Li2HgPd2O4 (C2/m) | DFT (r2SCAN) | compression modulus 82 GPa
LiHo(CN2)2 (C2/m) | r2SCAN+rVV10 | compression modulus 75 GPa
Lu3TaN4 (Pm-3m) | DFT (r2SCAN) | compression modulus 225 GPa
TaNiB (Cmcm) | DFT (PBE) | compression modulus 256 GPa
CsCl-type GdAg | DFT (PBE) | compression modulus 60 GPa
ScIr2B2 (Fddd), NSP calculation | DFT (r2SCAN) | compression modulus 211 GPa
MgBeAl2 (Cmcm) | DFT (r2SCAN) | compression modulus 78 GPa
YNiGa4 (Cmcm) | DFT (r2SCAN) | compression modulus 98 GPa
TlPbSbO3 (P-1) | r2SCAN+rVV10 | compression modulus 29 GPa
W2Re4BeB2 (Pbcn) | DFT (r2SCAN) | compression modulus 363 GPa
Cs3AuPbGe3 (Pmm2) | r2SCAN+rVV10 | compression modulus 19 GPa
BaThAs2 (Fd-3m) | r2SCAN+rVV10 | compression modulus 64 GPa
Tl2Pt3S4 (Immm) | r2SCAN+rVV10 | compression modulus 84 GPa
BaAu2SnSe4 (I222) | r2SCAN+rVV10 | compression modulus 32 GPa
cubic Na2S | DFT (PBE) | compression modulus 28 GPa [measured: bulk modulus = 49.4 GPa (antifluorite, isothermal, literature value used as model input)]
LiTi3C2 (P63/mmc) | DFT (r2SCAN) | compression modulus 86 GPa
Ti4MoAl3 (I4/mmm) | DFT (r2SCAN) | compression modulus 137 GPa
Re2B3 (R3m) | DFT (r2SCAN) | compression modulus 354 GPa
CoZn2Ga2 (Pn-3m) | DFT (r2SCAN) | compression modulus 102 GPa
K3AgAu2Bi2 (C2/m) | r2SCAN+rVV10 | compression modulus 24 GPa
Eu3AsN (Pm-3m) | DFT (r2SCAN) | compression modulus 60 GPa
cubic TlCdF3 | DFT (r2SCAN) | compression modulus 70 GPa [measured: bulk modulus = 60.9 GPa (adiabatic)]
KAu3Tl2As2 (R-3m) | r2SCAN+rVV10 | compression modulus 36 GPa
LiMgB (P63/mmc) | DFT (r2SCAN) | compression modulus 45 GPa
Mg2HgZnPo4 (I-42m) | r2SCAN+rVV10 | compression modulus 37 GPa
TiIrPt2 (P4/mmm) | DFT (r2SCAN) | compression modulus 282 GPa
TmP (Fm-3m) | DFT (PBE) | compression modulus 91 GPa
EuCuSF (P4/nmm) | DFT (r2SCAN) | compression modulus 77 GPa
Li3Ta3Se4S2 (R3m) | DFT (r2SCAN) | compression modulus 80 GPa
Sc3Cu2Be13 (P6/mmm) | DFT (PBE) | compression modulus 112 GPa
Ru2GaAl3 (C2) | DFT (r2SCAN) | compression modulus 184 GPa
Ca5Mn3Tc8O24 (R3) | DFT (r2SCAN) | compression modulus 189 GPa